Simulation summary

With PBEsol, we obtain for Sn7SSe5Te (R3m, No. 160) a compression modulus of 55 GPa.